compound	symmetry	case	theory	remark	result
Bi2 O1 S2	P4/nmm, #129	P(S) (1-fold site), 5% P	rVV10	-	lattice constant a 4.008 Å; unit-cell edge length c 14.21 Å; average distance from the dopant atom to the nearest neighboring atom 2.601 Å; per-atom volume change ΔV/V0 0.340 %
stannic sulfide (SnS2)	I4_1/amd, #141	Ge(S), 1 in 16	r2SCAN meta-GGA	-	lattice constant a 7.363 Å; unit-cell edge length c 10.65 Å; mean distance between the dopant and its 3 nearest neighbours 2.780 Å; per-atom volume change ΔV/V0 1.559 %
In1 Rh2 Ta2	I4/mmm, #139	-	PET-OMat-S (machine-learned potential)	-	shear modulus (VRH average) 42.48 GPa; E_Hill 116.6 GPa; elastic constant C11 210.8 GPa; elastic constant C12 166.4 GPa; elastic constant C13 135.3 GPa; elastic constant C33 144.8 GPa
NiAs-type IrSn	-	Zr(Sn), 12.5% Zr	HISS	-	DOS within ~0.4 eV of EF 0.330 states/eV per atom
S1 Se1 Sn1 Zn1	P3m1, #156	-	HISS	-	CBM effective mass 0.57 m₀
Hf2NiSi3	Fmmm	neutral Ni vacancy, 36-atom cell	r2SCAN meta-GGA	-	mean radial shift ⟨Δr⟩ of the defect's first neighbours (negative if inward) -0.267 Å; displacement d_max of the most displaced host atom 0.274 Å
Fe1 Ni5	Amm2, #38	Au(Fe), 1 in 6	N12	doubtful: it includes the strain energy of another functional's geometry	substitutional energy 0.82 eV
Cs4 Ge3 Pb1 Sb4	Cm, #8	-	HSE06 hybrid DFT	-	atomic volume 38.2 A^3/atom